Calculated properties

| Compound | Space group | Functional | Result |
|---|---|---|---|
| BaCuZnGe<sub>2</sub> | I-4m2 | DFT-r2SCAN | n(Ba 5p) per atom summed over filled states 6.0; E<sub>F</sub>-referenced center of mass of the occupied Ba 5p partial DOS -13.26 eV; n(Cu 3d) per atom summed over filled states 9.8; E<sub>F</sub>-referenced center of mass of the occupied Cu 3d partial DOS -2.91 eV; n(Zn 3d) per atom summed over filled states 10; E<sub>F</sub>-referenced center of mass of the occupied Zn 3d partial DOS -7.51 eV |
| Sn<sub>4</sub>Bi<sub>2</sub>Sb | R-3m | r2SCAN+rVV10 | interband ε<sub>2</sub> at 3 eV 3.3; interband ε<sub>2</sub> at 5 eV 2.1 |
| Bi<sub>2</sub>(SO<sub>4</sub>)<sub>3</sub> | C2/c | DFT-r2SCAN | electron effective mass 2.50 m_e |
| Au<sub>2</sub>GeBi | Pmmn | DFT-r2SCAN | n(Bi 6s) per atom summed over filled states 1.9; E<sub>F</sub>-referenced center of mass of the occupied Bi 6s partial DOS -11.05 eV; n(Bi 6p) per atom summed over filled states 3.2; E<sub>F</sub>-referenced center of mass of the occupied Bi 6p partial DOS -3.23 eV |